| Crystal | Space group | System | Functional | Remark | Result |
|---|---|---|---|---|---|
| BeZnS2 | Cm | - | PET-OMat-S (machine-learned potential) | - | shear modulus (Hill average) 43.33 GPa; Young's modulus (Hill average) 109.7 GPa; Poisson's ratio (Hill average) 0.266; longitudinal speed of sound in a polycrystal 6.393 km/s; transverse speed of sound in a polycrystal 3.610 km/s; elastic Debye temperature 462.3 K |
| orthorhombic MgAlGaO₄ | #74 | - | RPA@r²SCAN | - | energy of mixing from MgAl2O4 and MgGa2O4 in the Fd-3m structure 7.944 meV/atom |
| hexagonal Ti₅In | #189 | neutral indium vacancy (VIn), supercell of 36 atoms | PBEsol+DMFT | - | largest lasting moment of a d shell in the paramagnet 0.218 μB; largest instantaneous moment of a d shell 1.698 μB |
| orthorhombic Fe₅Ir | #65 | - | WC | - | net moment 2.19 μB per atom |
| trigonal EuCd₂Sb₂ | #164 | (0001) facet, thickness t = 22.3 Å | PBEsol+SOC | - | surface energy 0.43 J/m² |
| rhombohedral CsAcTe₂ | #166 | - | MS-PBEl | - | hole mass (harmonic mean over directions) 0.540 m_e |
| GeAs2 | - | neutral Ge-on-As antisite (site 4 of 4) in a sheet, 48-atom cell | r²SCAN+D3(BJ)-ATM | - | electron affinity 4.80 eV |
| orthorhombic BeCdSe₂ | #33 | (100) facet, thickness t = 16.8 Å | DFT (LDA) | doubtful: it includes the strain energy of another functional's geometry | surface energy 0.47 J/m² |
| hexagonal Pd₅Zn | #189 | - | DFT-r2SCAN | - | energy of formation -0.22 eV per atom |
| monoclinic RuCu₂O₅ | #12 | neutral copper-on-ruthenium antisite defect (CuRu), relative to the pure elements, supercell of 32 atoms | SevenNet-0 (machine-learned potential) | - | defect formation energy 3.13 eV |
| tetragonal Co₃CuAl₄ | #123 | - | LAK | - | density of states within about 0.4 eV of the Fermi level 0.357 states/eV per atom |
| monoclinic MgZn₃Sn₂O₈ | #12 | neutral zinc vacancy (VZn) (6-fold site), supercell of 28 atoms | HSEsol | - | calculated widest gap near the Fermi level 2.096 eV; net spin moment of the cell 2 μB; largest spin moment on one atom 0.307 μB |
| Au₆AgIn₂ | - | (100)-oriented slab, ca. 9 Å thick, outermost indium exchanged for tin | DFT-PBEsol | - | density of states within about 0.2 eV of the Fermi level 0.344 states/eV per atom |
| YbCuSb | Cmc21 | Bi substituting for Sb, 1 in 8 | DFT-HSE06 | doubtful: it includes the strain energy of another functional's geometry | substitution energy 0.54 eV |
| Hf12Co3Pt | Fm-3 | - | DFT-PBEsol | doubtful: the cell and its end members may not have kept one structure | energy of mixing from Hf3Pt and Hf3Co in the Pm-3n structure 1.217 meV/atom |
| orthorhombic V₃Cr₃Mn₂ | #47 | neutral vanadium vacancy (Vac_V) (site 3 of 3), relative to the pure elements, supercell of 32 atoms | DFT-PBEsol | - | defect formation energy 3.90 eV |
| hexagonal Ba₄Ta₂O₉ | #176 | calcium-for-barium substitution (CaBa) (site 3 of 3), 1-in-8 replacement | r²SCAN+D3(BJ) | doubtful: it includes the strain energy of another functional's geometry | substitution energy -0.18 eV |
| rhombohedral CaPtZn₂ | #160 | - | PET-OMat-S (machine-learned potential) | without LO-TO splitting | top optical phonon 202 cm⁻¹ |
| tetragonal Hf₃NbCN₂ | #107 | silicon-for-carbon substitution (SiC), 1-in-5 replacement | DFT-PBEsol | - | substitution energy 4.04 eV |
| trigonal Na₃InCl₆ | - | (0001) facet, thickness t = 6.2 Å | HSE12s | - | electron affinity 2.35 eV |
| tetragonal VMoRu | #129 | - | MACE-MPA-0 (machine-learned potential) | - | elastic constant C44 97.68 GPa; Poisson's ratio (Hill average) 0.346; longitudinal speed of sound in a polycrystal 6.681 km/s; transverse speed of sound in a polycrystal 3.242 km/s; elastic Debye temperature 444.4 K |
| monoclinic Mn₂Ni₄Zn₃ | #12 | - | DFT-HSE06 | doubtful: it includes the strain energy of another functional's geometry | energy of formation -0.18 eV per atom |
| hexagonal Nb₄AuSiC₂ | #187 | neutral silicon-on-carbon antisite defect (SiC), supercell of 32 atoms | DFT-HSE06 | - | density of states within about 0.4 eV of the Fermi level 0.398 states/eV per atom |
| trigonal AlBNP | #156 | - | MACE-MPA-0 (machine-learned potential) | - | volume 11.7 Å³ per atom |
| ZrCl2I2 | P2/c | neutral I vacancy, 30-atom cell | rVV10 | - | net spin moment of the cell 1 μB; largest spin moment on one atom 0.314 μB |
| trigonal Sc₂CF₂ | #164 | - | HSE12s | - | mean electron mass 0.62 electron masses |
| triclinic Ta₃Nb₅P₈ | #1 | neutral niobium-on-tantalum antisite defect (NbTa) (site 2 of 2), relative to the pure elements, supercell of 32 atoms | MS1 | doubtful: it includes the strain energy of another functional's geometry | defect formation energy -0.22 eV |
| Ca2Mg5Y | I4/mmm | (100) surface, 8.0 Å film | DFT (LDA) | doubtful: it includes the strain energy of another functional's geometry | surface energy 0.77 J/m² |
| tetragonal AlInN₂ | #123 | - | RPA@r²SCAN | - | energy of mixing from InN and AlN in the Fm-3m structure 285.3 meV/atom |
| Hg2SeTe | Pmn21 | (100) surface, 6.7 Å film | DFT-r2SCAN | - | mean distance to the nearest neighbour 2.682 Å; distance between the film's outermost nuclei 5.040 Å; shortest distance between two atoms 2.621 Å |
| CaCu12 | C2/m | neutral Cu vacancy (site 1 of 3), 26-atom cell | BEEF-vdW | - | density of states within about 0.4 eV of the Fermi level 0.305 states/eV per atom |
| orthorhombic Al₈P₇As | #38 | mercury-for-aluminum substitution (HgAl) (site 6 of 6), 1-in-16 replacement | r²SCAN+rVV10 | doubtful | net spin moment of the cell 0.333 μB; largest spin moment on one atom 0.051 μB |